DFT (r2SCAN) run on rhombohedral BaTiO3, substitutional beryllium impurity at the titanium site (BeTi) (remark: this charge state isn't settled) finished: QTAIM charge of the Be atom with the defect in the +2 charge state = 1.76 e, QTAIM charge of the Be atom with the defect in the +1 charge state = 1.76 e, QTAIM charge of the Be atom with the defect in the -2 charge state = 1.76 e